Hf4AuCu [C2/m], under biaxial strain of -3% in the (001) plane; PBEsol; density of electronic states g(E) within roughly 0.2 eV on either side of the Fermi level: 0.480 states/eV per atom; strain energy: 23.93 meV/atom; mean biaxial stress (tension positive): -6.862 GPa
TaW2Mo [P2/m], under uniaxial strain of +2% in the [010] direction; WC; density of electronic states g(E) within roughly 0.2 eV on either side of the Fermi level: 0.387 states/eV per atom; ⟨vF⟩: 7.686 10⁵ m/s
TaNbMoSi6 [P2]; LDA; density of electronic states g(E) within roughly 0.2 eV on either side of the Fermi level: 0.317 states/eV per atom
RuNi [P4/mmm], +3% [100] uniaxial strain, lateral dimensions fixed; WC; density of electronic states g(E) within roughly 0.2 eV on either side of the Fermi level: 1.397 states/eV per atom; ⟨vF⟩: 3.678 10⁵ m/s
Hf2TiVN4 [Cmmm], under biaxial strain of -1% in the (001) plane; PBEsol; density of electronic states g(E) within roughly 0.2 eV on either side of the Fermi level: 0.428 states/eV per atom; DOS spin polarization near EF: -2.57 %; maximum site-projected spin moment: 1.089 μB; strain energy: 3.929 meV/atom; mean biaxial stress (tension positive): -5.940 GPa
Au2VCS [P-6m2]; LDA; density of electronic states g(E) within roughly 0.2 eV on either side of the Fermi level: 0.739 states/eV per atom
Ni3In2Bi2 [C2/m]; r²SCAN+rVV10; density of electronic states g(E) within roughly 0.2 eV on either side of the Fermi level: 0.475 states/eV per atom
LaAg [Pm-3m]; PBEsol; density of electronic states g(E) within roughly 0.2 eV on either side of the Fermi level: 1.054 states/eV per atom; ⟨vF⟩: 4.753 10⁵ m/s; temperature of fusion (T_fus): 1134 K [observed: melting point = 885 °C]
magnesium silicon arsenide [R-3m], under biaxial strain of +1% in the (0001) plane; PBEsol; density of electronic states g(E) within roughly 0.2 eV on either side of the Fermi level: 0.433 states/eV per atom; ⟨vF⟩: 6.233 10⁵ m/s; strain energy: 1.916 meV/atom; mean biaxial stress (tension positive): 1.560 GPa
ZrW4C5 [P-6m2]; r2SCAN; density of electronic states g(E) within roughly 0.2 eV on either side of the Fermi level: 0.314 states/eV per atom
Pt3PdSi4 [Pm], under biaxial strain of +1.2% in the (100) plane; PBEsol; density of electronic states g(E) within roughly 0.2 eV on either side of the Fermi level: 0.238 states/eV per atom; strain energy: 3.850 meV/atom; mean biaxial stress (tension positive): 3.506 GPa
LaPd2Sb2 [P4/nmm]; r2SCAN; density of electronic states g(E) within roughly 0.2 eV on either side of the Fermi level: 0.349 states/eV per atom
face-centered cubic hafnium; rev-vdW-DF2; density of electronic states g(E) within roughly 0.2 eV on either side of the Fermi level: 1.445 states/eV per atom; ⟨vF⟩: 4.738 10⁵ m/s; direction-averaged Drude plasma frequency: 6.540 eV; (ρλ)_avg over directions: 5.948 10⁻¹⁶ Ω m²
TiNbAl2 [P4/mmm]; BLYP; density of electronic states g(E) within roughly 0.2 eV on either side of the Fermi level: 0.693 states/eV per atom
Zr2TiPdSi4 [Pm], under biaxial strain of -2.4% in the (001) plane; PBEsol; density of electronic states g(E) within roughly 0.2 eV on either side of the Fermi level: 0.542 states/eV per atom
ditantalum silicide [I4/mcm]; LAK; density of electronic states g(E) within roughly 0.2 eV on either side of the Fermi level: 0.466 states/eV per atom